Computed values

## reduced-density amorphous InGaZnO₄ (ρ = 4.75 g cm⁻³), O atom (bonded to 2 Ga and 1 Zn at 1.86 to 1.99 Å), defect-free, melt-quenched sample 7
HSE06 on r²SCAN geometries results
remark: such values missed their lab check; a learned potential made the glass
¹⁷O quadrupole coupling C_Q (eQV_zz/h): 5.16 MHz